First-principles data

Sc₂Na₃SbTe₆ (C2/m, #12) / r²SCAN+SOC / r2SCAN band gap with spin-orbit coupling: 1.46 eV
RbLiPaBr6 (P-31c) / r²SCAN+rVV10 / E above hull: 28 meV per atom / atomization energy per atom: 3.80 eV/atom / calculated density: 4.08 g/cm3 / formation energy with SOC: -1.776 eV/atom
Zr₅Si₃B (P6₃/mcm, #193) / r²SCAN / Vzz(Si): 3.01 ×10²¹ V/m² / Si-site field-gradient asymmetry parameter: 0.98 / Vzz(B): 0.62 ×10²¹ V/m² / B-site field-gradient asymmetry parameter: 0.00 / abs(CQ) for B: 0.613 MHz / highest B NQR frequency: 0.307 MHz
Y₂Te₄SO₁₄ (P-1, #2) / r²SCAN shifted to the HSE06 gap / direct absorption onset at α = 1 μm⁻¹: 5.00 eV / computed energy difference ΔE (absorption onset minus band gap): 0.08 eV / direct absorption onset at α = 10 μm⁻¹: 5.24 eV / α at 589 nm (direct transitions only): 0.00 per μm / photovoltaic efficiency limit of a 0.5 μm film from direct optical transitions: 0.0 %
SiBr₄ (P2₁/c, #14) / r²SCAN+rVV10 / Vzz(Si): -0.06 ×10²¹ V/m² / Si-site field-gradient asymmetry parameter: 0.71
PtRh₂Ge₄ (C2/m, #12) / r²SCAN / Rh 4d contribution to N(EF) in states per eV per Rh atom: 0.37 / Pt 5d contribution to N(EF) in states per eV per Pt atom: 0.18 / Ge 4s contribution to N(EF) in states per eV per Ge atom: 0.040 / Ge 4p contribution to N(EF) in states per eV per Ge atom: 0.28
NiPtHfO6 (P42nm) / r²SCAN+U / Pugh's ratio B/G: 2.29 / longitudinal sound velocity: 5.57 km/s / S-wave velocity VS: 2.93 km/s / average sound velocity: 3.27 km/s / TD: 435 K / minimum lattice thermal conductivity κ_min: 1.3 W/m·K
In₂Au₂Ba (C2/m, #12) / r²SCAN / ε″ (interband, 0.5 eV): 44 / ε″ (interband, 0.75 eV): 36 / ε″ (interband, 1 eV): 38 / ε″ (interband, 1.25 eV): 32 / ε″ (interband, 1.5 eV): 23 / ε″ (interband, 2 eV): 11